Relaxed structures from a DFT study of Fe on Ge's site at the Lomer edge dislocation in Ge (Fd-3m)

They can include metastable forms and reference structures, such as a clean host or a free molecule. Learned potentials proposed many of the starting structures, and made any amorphous part.

The defect in the dipole's cell (FeGe559, net moment 4 μB), relaxed in r2SCAN:
560
Lattice="19.962 -20.1924 -2.0262 19.9653 20.1924 1.9898 0 0 16.0607" pbc="T T T"
Ge 20.049 -18.037 -0.019
Ge 18.168 -16.552 -0.021
Ge 22.153 -16.593 -0.023
Ge 20.487 -12.272 -0.02
Ge 24.499 -12.271 -0.025
Ge 16.584 -12.211 -0.016
Ge 12.654 -12.086 -0.012
Ge 10.636 -10.762 -0.011
Ge 14.658 -10.764 -0.015
Ge 18.557 -10.794 -0.017
Ge 22.497 -10.821 -0.023
Ge 26.568 -10.847 -0.026
Ge 8.644 -6.773 -0.009
Ge 12.64 -6.772 -0.012
Ge 16.517 -6.61 -0.015
Ge 20.392 -6.492 -0.02
Ge 24.425 -6.452 -0.024
Ge 28.559 -6.306 -0.027
Ge 32.668 -6.308 -0.029
Ge 10.641 -5.476 -0.01
Ge 6.778 -5.265 -0.007
Ge 14.505 -5.267 -0.012
Ge 18.353 -5.058 -0.017
Ge 22.333 -5.034 -0.02
Ge 26.399 -4.956 -0.024
Ge 34.834 -4.964 -0.029
Ge 30.613 -4.776 -0.029
Ge 9.399 -1.31 -0.011
Ge 11.891 -1.312 -0.011
Ge 5.643 -0.819 -0.004
Ge 15.651 -0.821 -0.016
Ge 1.61 -0.748 -0.001
Ge 19.683 -0.747 -0.017
Ge 23.723 -0.694 -0.02
Ge 37.497 -0.695 -0.033
Ge 27.827 -0.554 -0.024
Ge 33.389 -0.553 -0.031
Ge 19.687 -19.447 1.987
Ge 22.334 -15.158 1.985
Ge 18.354 -15.134 1.988
Ge 20.392 -13.7 1.986
Ge 24.424 -13.738 1.983
Ge 16.515 -13.583 1.991
Ge 10.635 -9.426 1.997
Ge 14.656 -9.424 1.992
Ge 18.556 -9.399 1.99
Ge 22.496 -9.368 1.984
Ge 26.568 -9.342 1.981
Ge 30.607 -9.334 1.979
Ge 8.615 -8.102 1.999
Ge 12.649 -8.103 1.995
Ge 16.583 -7.98 1.993
Ge 20.484 -7.92 1.989
Ge 24.498 -7.919 1.984
Ge 28.581 -7.826 1.98
Ge 10.645 -4.174 1.997
Ge 6.873 -3.903 2
Ge 14.42 -3.904 1.995
Ge 18.17 -3.64 1.99
Ge 22.152 -3.6 1.987
Ge 26.268 -3.494 1.983
Ge 34.959 -3.498 1.976
Ge 30.612 -3.24 1.979
Ge 8.873 -2.597 1.997
Ge 12.417 -2.601 1.997
Ge 5.195 -2.216 2.003
Ge 16.096 -2.218 1.992
Ge 20.046 -2.154 1.99
Ge 24.068 -2.111 1.988
Ge 37.16 -2.12 1.971
Ge 28.239 -1.97 1.983
Ge 32.984 -1.973 1.975
Ge 8.278 1.973 2
Ge 13.014 1.971 1.994
Ge 4.108 2.112 2.004
Ge 17.183 2.113 1.991
Ge 21.203 2.157 1.988
Ge 25.152 2.22 1.987
Ge 36.061 2.22 1.973
Ge 28.833 2.604 1.981
Ge 32.378 2.601 1.98
Ge 10.645 3.243 1.997
Ge 6.305 3.497 2
Ge 14.983 3.495 1.994
Ge 19.097 3.603 1.992
Ge 23.079 3.643 1.99
Ge 26.828 3.907 1.984
Ge 34.379 3.905 1.976
Ge 30.605 4.177 1.98
Ge 8.62 7.829 1.999
Ge 12.671 7.829 1.995
Ge 16.746 7.908 1.985
Ge 20.756 7.926 1.989
Ge 24.655 7.987 1.991
Ge 28.59 8.107 1.984
Ge 10.645 9.336 1.997
Ge 14.684 9.343 1.995
Ge 18.734 9.363 2.004
Ge 22.678 9.415 2.001
Ge 26.579 9.429 1.985
Ge 24.729 13.59 1.99
Ge 16.852 13.734 2.004
Ge 20.901 13.681 2.03
Ge 18.951 15.148 1.98
Ge 22.894 15.152 1.969
Ge 20.049 -18.037 3.994
Ge 18.169 -16.552 3.994
Ge 22.154 -16.592 3.992
Ge 20.487 -12.272 3.994
Ge 24.5 -12.271 3.99
Ge 16.584 -12.211 3.999
Ge 12.655 -12.085 4.002
Ge 10.639 -10.762 4.004
Ge 14.659 -10.764 3.999
Ge 18.557 -10.794 3.998
Ge 22.497 -10.821 3.992
Ge 26.568 -10.847 3.989
Ge 8.648 -6.772 4.007
Ge 12.642 -6.772 4.002
Ge 16.518 -6.609 4
Ge 20.392 -6.492 3.995
Ge 24.426 -6.451 3.991
Ge 28.559 -6.307 3.988
Ge 32.669 -6.308 3.983
Ge 10.644 -5.474 4.005
Ge 6.783 -5.263 4.008
Ge 14.507 -5.266 4.003
Ge 18.353 -5.057 3.998
Ge 22.333 -5.034 3.995
Ge 26.399 -4.957 3.991
Ge 34.835 -4.966 3.979
Ge 30.613 -4.777 3.986
Ge 9.4 -1.31 4.005
Ge 11.892 -1.312 4.005
Ge 5.643 -0.819 4.011
Ge 15.651 -0.821 4
Ge 1.611 -0.749 4.011
Ge 19.683 -0.746 3.998
Ge 23.723 -0.693 3.995
Ge 37.498 -0.695 3.977
Ge 27.828 -0.555 3.991
Ge 33.389 -0.554 3.982
Ge 7.869 0.558 4.008
Ge 13.422 0.555 4.002
Ge 3.764 0.694 4.011
Ge 17.526 0.696 3.999
Ge 21.566 0.749 3.996
Ge 25.599 0.823 3.994
Ge 35.618 0.82 3.978
Ge 29.359 1.314 3.988
Ge 31.852 1.312 3.987
Ge 10.647 4.778 4.005
Ge 6.437 4.959 4.008
Ge 14.854 4.957 4.002
Ge 18.919 5.037 3.999
Ge 22.892 5.061 3.997
Ge 26.741 5.269 3.992
Ge 34.469 5.267 3.983
Ge 30.606 5.478 3.988
Ge 8.594 6.31 4.006
Ge 12.697 6.31 4.004
Ge 16.824 6.453 4.001
Ge 20.856 6.5 4
Ge 24.727 6.613 3.995
Ge 28.605 6.775 3.99
Ge 32.602 6.776 3.984
Ge 14.689 10.849 4.001
Ge 18.817 10.813 3.999
Ge 22.625 10.821 4.009
Ge 26.573 10.769 3.993
Ge 16.785 12.242 3.999
Ge 24.628 12.212 3.993
Fe 20.727 12.301 3.996
Ge 12.673 12.363 4.003
Ge 23.096 16.546 3.996
Ge 19.117 16.578 3.996
Ge 21.214 18.032 3.993
Ge 19.684 -19.444 6.002
Ge 22.334 -15.157 6
Ge 18.354 -15.133 6.002
Ge 20.393 -13.7 6.001
Ge 24.425 -13.738 5.998
Ge 16.515 -13.583 6.006
Ge 10.643 -9.426 6.013
Ge 14.66 -9.424 6.008
Ge 18.558 -9.399 6.006
Ge 22.498 -9.368 6
Ge 26.57 -9.342 5.997
Ge 30.611 -9.333 5.994
Ge 8.627 -8.104 6.013
Ge 12.654 -8.103 6.01
Ge 16.586 -7.98 6.007
Ge 20.487 -7.919 6.003
Ge 24.5 -7.919 5.999
Ge 28.584 -7.826 5.995
Ge 10.645 -4.174 6.013
Ge 6.872 -3.9 6.015
Ge 14.421 -3.905 6.01
Ge 18.17 -3.64 6.005
Ge 22.152 -3.6 6.002
Ge 26.268 -3.494 5.998
Ge 34.957 -3.499 5.987
Ge 30.611 -3.24 5.993
Ge 8.875 -2.597 6.013
Ge 12.418 -2.601 6.013
Ge 5.202 -2.206 6.026
Ge 16.096 -2.218 6.008
Ge 20.046 -2.154 6.006
Ge 24.067 -2.111 6.003
Ge 37.152 -2.115 5.981
Ge 28.239 -1.97 5.998
Ge 32.982 -1.972 5.989
Ge 8.279 1.974 6.016
Ge 13.014 1.971 6.01
Ge 4.109 2.112 6.019
Ge 17.184 2.113 6.006
Ge 21.203 2.157 6.004
Ge 25.153 2.22 6.002
Ge 36.061 2.22 5.986
Ge 28.833 2.604 5.996
Ge 32.378 2.601 5.995
Ge 10.645 3.243 6.013
Ge 6.305 3.497 6.016
Ge 14.984 3.495 6.01
Ge 19.098 3.603 6.007
Ge 23.079 3.643 6.004
Ge 26.828 3.907 5.999
Ge 34.38 3.905 5.99
Ge 30.605 4.177 5.995
Ge 8.621 7.83 6.014
Ge 12.672 7.829 6.012
Ge 16.748 7.909 6.016
Ge 20.758 7.924 6.01
Ge 24.661 7.981 6.006
Ge 28.592 8.107 5.998
Ge 10.646 9.337 6.013
Ge 14.686 9.344 6.008
Ge 18.737 9.364 5.996
Ge 22.687 9.406 6
Ge 26.582 9.428 5.999
Ge 24.735 13.59 5.997
Ge 16.853 13.73 5.996
Ge 20.917 13.672 5.973
Ge 18.957 15.135 6
Ge 22.899 15.153 6.022
Ge 20.049 -18.034 8.011
Ge 18.167 -16.551 8.008
Ge 22.153 -16.59 8.007
Ge 20.488 -12.272 8.01
Ge 24.501 -12.27 8.006
Ge 16.585 -12.212 8.014
Ge 12.656 -12.087 8.017
Ge 10.641 -10.764 8.02
Ge 14.66 -10.765 8.015
Ge 18.558 -10.794 8.013
Ge 22.498 -10.821 8.007
Ge 26.569 -10.847 8.004
Ge 8.645 -6.773 8.022
Ge 12.641 -6.772 8.018
Ge 16.518 -6.61 8.015
Ge 20.392 -6.492 8.011
Ge 24.426 -6.451 8.006
Ge 28.558 -6.306 8.003
Ge 32.664 -6.307 7.999
Ge 10.642 -5.476 8.02
Ge 6.78 -5.263 8.021
Ge 14.506 -5.267 8.018
Ge 18.353 -5.058 8.013
Ge 22.333 -5.034 8.01
Ge 26.399 -4.956 8.006
Ge 34.823 -4.957 7.997
Ge 30.61 -4.775 8.001
Ge 9.401 -1.309 8.021
Ge 11.892 -1.313 8.02
Ge 5.647 -0.813 8.031
Ge 15.651 -0.821 8.015
Ge 1.609 -0.745 8.029
Ge 19.683 -0.747 8.014
Ge 23.723 -0.693 8.011
Ge 37.498 -0.694 7.993
Ge 27.828 -0.554 8.006
Ge 33.388 -0.555 7.997
Ge 7.872 0.561 8.026
Ge 13.422 0.556 8.018
Ge 3.765 0.696 8.027
Ge 17.526 0.695 8.014
Ge 21.566 0.749 8.011
Ge 25.599 0.823 8.009
Ge 35.616 0.821 7.991
Ge 29.359 1.313 8.003
Ge 31.853 1.313 8.002
Ge 10.647 4.779 8.021
Ge 6.437 4.96 8.023
Ge 14.851 4.953 8.021
Ge 18.917 5.035 8.016
Ge 22.894 5.058 8.013
Ge 26.742 5.269 8.007
Ge 34.469 5.267 7.997
Ge 30.606 5.479 8.002
Ge 8.594 6.311 8.022
Ge 12.697 6.31 8.019
Ge 16.821 6.446 8.021
Ge 20.857 6.493 8.013
Ge 24.728 6.61 8.014
Ge 28.606 6.775 8.005
Ge 32.603 6.776 7.998
Ge 18.767 10.823 8.003
Ge 22.685 10.797 8.012
Ge 26.587 10.769 8.007
Ge 14.692 10.85 8.015
Ge 24.659 12.216 8.003
Ge 16.763 12.272 8.01
Ge 20.766 12.296 8.007
Ge 12.677 12.366 8.017
Ge 19.112 16.588 8.008
Ge 23.102 16.569 8.022
Ge 21.209 18.039 8.01
Ge 19.684 -19.443 10.016
Ge 22.335 -15.157 10.016
Ge 18.355 -15.134 10.019
Ge 20.393 -13.7 10.016
Ge 24.425 -13.738 10.013
Ge 16.515 -13.583 10.021
Ge 10.642 -9.426 10.027
Ge 14.66 -9.425 10.023
Ge 18.558 -9.399 10.021
Ge 22.498 -9.369 10.015
Ge 26.57 -9.342 10.012
Ge 30.611 -9.333 10.009
Ge 8.626 -8.103 10.029
Ge 12.654 -8.103 10.025
Ge 16.586 -7.981 10.023
Ge 20.487 -7.92 10.019
Ge 24.5 -7.919 10.014
Ge 28.584 -7.825 10.011
Ge 10.643 -4.174 10.027
Ge 6.872 -3.904 10.031
Ge 14.42 -3.906 10.025
Ge 18.17 -3.641 10.02
Ge 22.152 -3.6 10.017
Ge 26.267 -3.493 10.013
Ge 34.953 -3.494 10.006
Ge 30.61 -3.239 10.009
Ge 8.872 -2.597 10.027
Ge 12.417 -2.603 10.027
Ge 5.196 -2.214 10.034
Ge 16.096 -2.219 10.023
Ge 20.046 -2.155 10.021
Ge 24.067 -2.111 10.018
Ge 37.148 -2.108 10.001
Ge 28.238 -1.969 10.014
Ge 32.98 -1.97 10.006
Ge 8.283 1.978 10.031
Ge 13.014 1.969 10.027
Ge 4.109 2.115 10.035
Ge 17.183 2.112 10.022
Ge 21.203 2.155 10.02
Ge 25.153 2.22 10.018
Ge 36.061 2.22 10.001
Ge 28.833 2.604 10.011
Ge 32.378 2.6 10.01
Ge 10.646 3.244 10.029
Ge 6.306 3.498 10.031
Ge 14.982 3.492 10.028
Ge 19.098 3.601 10.023
Ge 23.079 3.641 10.021
Ge 26.829 3.906 10.015
Ge 34.38 3.905 10.003
Ge 30.606 4.177 10.009
Ge 8.622 7.83 10.029
Ge 12.674 7.83 10.027
Ge 16.756 7.921 10.022
Ge 20.765 7.922 10.02
Ge 24.662 7.983 10.02
Ge 28.593 8.106 10.013
Ge 10.647 9.338 10.028
Ge 14.687 9.347 10.023
Ge 18.756 9.376 10.017
Ge 22.691 9.404 10.02
Ge 26.587 9.428 10.014
Ge 24.736 13.584 10.014
Ge 16.834 13.738 10.02
Ge 20.863 13.701 10.027
Ge 22.899 15.139 10.019
Ge 18.923 15.162 10.018
Ge 20.049 -18.037 12.027
Ge 18.168 -16.552 12.024
Ge 22.153 -16.592 12.022
Ge 20.488 -12.272 12.025
Ge 24.5 -12.271 12.021
Ge 16.585 -12.212 12.029
Ge 12.656 -12.087 12.032
Ge 10.64 -10.764 12.034
Ge 14.659 -10.765 12.03
Ge 18.558 -10.795 12.028
Ge 22.498 -10.821 12.022
Ge 26.569 -10.847 12.02
Ge 8.645 -6.773 12.038
Ge 12.64 -6.772 12.033
Ge 16.517 -6.61 12.031
Ge 20.392 -6.492 12.026
Ge 24.425 -6.452 12.022
Ge 28.558 -6.306 12.019
Ge 32.663 -6.307 12.016
Ge 10.641 -5.476 12.035
Ge 6.779 -5.264 12.039
Ge 14.505 -5.267 12.033
Ge 18.353 -5.058 12.028
Ge 22.332 -5.034 12.025
Ge 26.398 -4.956 12.021
Ge 34.823 -4.957 12.014
Ge 30.61 -4.775 12.017
Ge 9.399 -1.311 12.035
Ge 11.891 -1.316 12.035
Ge 5.647 -0.813 12.038
Ge 15.651 -0.823 12.03
Ge 1.609 -0.743 12.043
Ge 19.683 -0.748 12.029
Ge 23.723 -0.694 12.026
Ge 37.494 -0.689 12.01
Ge 27.827 -0.554 12.022
Ge 33.388 -0.553 12.015
Ge 7.872 0.561 12.036
Ge 13.421 0.551 12.033
Ge 3.765 0.696 12.04
Ge 17.526 0.694 12.029
Ge 21.567 0.748 12.027
Ge 25.599 0.823 12.025
Ge 35.614 0.826 12.009
Ge 29.358 1.315 12.019
Ge 31.852 1.314 12.019
Ge 10.648 4.779 12.036
Ge 6.438 4.96 12.039
Ge 14.856 4.959 12.033
Ge 18.918 5.036 12.029
Ge 22.895 5.06 12.028
Ge 26.742 5.268 12.023
Ge 34.471 5.265 12.013
Ge 30.607 5.478 12.018
Ge 8.595 6.311 12.037
Ge 12.698 6.311 12.035
Ge 16.828 6.456 12.032
Ge 20.857 6.496 12.03
Ge 24.73 6.612 12.026
Ge 28.607 6.774 12.02
Ge 32.604 6.774 12.013
Ge 14.689 10.85 12.032
Ge 18.757 10.821 12.031
Ge 22.69 10.797 12.029
Ge 26.588 10.768 12.023
Ge 24.662 12.216 12.023
Ge 16.757 12.275 12.031
Ge 20.762 12.277 12.029
Ge 12.675 12.367 12.034
Ge 19.104 16.596 12.028
Ge 23.09 16.554 12.029
Ge 21.208 18.039 12.024
Ge 19.686 -19.447 14.033
Ge 22.334 -15.158 14.031
Ge 18.354 -15.134 14.034
Ge 20.392 -13.7 14.032
Ge 24.424 -13.738 14.028
Ge 16.514 -13.583 14.037
Ge 10.642 -9.427 14.042
Ge 14.66 -9.425 14.038
Ge 18.558 -9.4 14.036
Ge 22.498 -9.369 14.03
Ge 26.57 -9.342 14.027
Ge 30.611 -9.333 14.025
Ge 8.625 -8.104 14.045
Ge 12.654 -8.103 14.04
Ge 16.585 -7.981 14.038
Ge 20.486 -7.92 14.034
Ge 24.499 -7.919 14.029
Ge 28.583 -7.826 14.026
Ge 10.643 -4.175 14.043
Ge 6.869 -3.901 14.047
Ge 14.42 -3.906 14.041
Ge 18.17 -3.641 14.035
Ge 22.152 -3.6 14.033
Ge 26.267 -3.494 14.029
Ge 34.955 -3.497 14.025
Ge 30.611 -3.239 14.025
Ge 8.872 -2.598 14.043
Ge 12.416 -2.603 14.043
Ge 5.201 -2.206 14.041
Ge 16.096 -2.219 14.038
Ge 20.046 -2.155 14.036
Ge 24.067 -2.111 14.033
Ge 37.148 -2.107 14.016
Ge 28.238 -1.97 14.029
Ge 32.982 -1.971 14.023
Ge 8.278 1.974 14.046
Ge 13.013 1.969 14.038
Ge 17.183 2.112 14.036
Ge 21.203 2.156 14.034
Ge 25.153 2.22 14.033
Ge 36.06 2.22 14.02
Ge 28.832 2.605 14.027
Ge 32.378 2.601 14.027
Ge 10.644 3.242 14.043
Ge 6.305 3.497 14.046
Ge 14.982 3.492 14.038
Ge 19.098 3.601 14.037
Ge 23.079 3.642 14.035
Ge 26.827 3.908 14.031
Ge 34.379 3.906 14.022
Ge 30.605 4.178 14.025
Ge 8.622 7.83 14.045
Ge 12.674 7.83 14.042
Ge 16.756 7.922 14.041
Ge 20.764 7.923 14.038
Ge 24.661 7.985 14.034
Ge 28.593 8.106 14.028
Ge 10.647 9.338 14.043
Ge 14.687 9.347 14.042
Ge 18.755 9.376 14.045
Ge 22.689 9.406 14.039
Ge 26.586 9.428 14.03
Ge 24.735 13.584 14.034
Ge 16.834 13.739 14.042
Ge 20.862 13.702 14.034
Ge 22.898 15.139 14.035
Ge 18.922 15.163 14.035
Ge 4.109 2.113 14.05
Ge 13.422 0.555 16.047
Ge 17.526 0.695 16.044
Ge 21.566 0.749 16.042
Ge 25.599 0.823 16.04
Ge 35.618 0.821 16.026
Ge 29.359 1.314 16.034
Ge 31.852 1.312 16.033
Ge 10.646 4.778 16.05
Ge 14.85 4.952 16.043
Ge 18.916 5.035 16.043
Ge 22.893 5.059 16.042
Ge 26.739 5.271 16.039
Ge 34.468 5.267 16.03
Ge 30.605 5.479 16.034
Ge 12.695 6.309 16.049
Ge 16.82 6.445 16.042
Ge 20.856 6.495 16.046
Ge 24.725 6.615 16.041
Ge 28.604 6.776 16.036
Ge 32.601 6.776 16.03
Ge 22.681 10.802 16.048
Ge 26.586 10.769 16.038
Ge 14.691 10.85 16.05
Ge 24.657 12.216 16.044
Ge 19.104 16.597 16.044
Ge 23.099 16.57 16.035
Ge 21.208 18.041 16.037
Ge 7.868 0.558 16.053
Ge 3.763 0.694 16.056
Ge 6.437 4.959 16.054
Ge 8.593 6.31 16.052
Ge 18.766 10.824 16.058
Ge 16.762 12.273 16.052
Ge 20.762 12.301 16.052
Ge 12.676 12.366 16.05
